Computed values

Task: estimate the r²SCAN+rVV10 with HSE06 band edges result for a K₂SO₄(010) [Pnma]/BaSnO₃(110) [Pm3̄m] junction.
Answer: valence band offset Ev(K₂SO₄) − Ev(BaSnO₃) -0.803 eV and conduction band offset Ec(K₂SO₄) − Ec(BaSnO₃) 4.19 eV

Q: What does r²SCAN give for C₃GaTi₄ [P6₃/mmc, no. 194]?
A: The calculated E_gap is 0.0 eV.

Q: What does PBE0 give for perovskite GaGdO₃?
A: The cell volume per atom is 11 Å³ per atom.

Q: What does HSE06 with r²SCAN's spin-orbit shift give for monolayer WTeS stacked on monolayer MoTe₂?
A: The calculated energy gap of MoTe₂ is 1.37 eV and the calculated energy gap of WTeS is 1.65 eV.